First-principles data

BaP15 (P-1, no. 2) by r2SCAN+rVV10 -> square root of the per-axis mean-square displacement (MSD) of Ba at 0 K 0.043 angstrom, square root of the per-axis mean-square displacement (MSD) of P at 0 K 0.055 angstrom